GaAs [I-4m2], Zn substituting for Ga, under -3% of biaxial strain in the (001) plane, 1 in 16 | SevenNet-l3i5 (machine-learned potential) | energy of substitution: 0.16 eV
Ti<sub>2</sub>Ga(11-20) surface [P6<sub>3</sub>/mmc], 9.0 Å thick film | DFT-PBE | work function Φ: 4.29 eV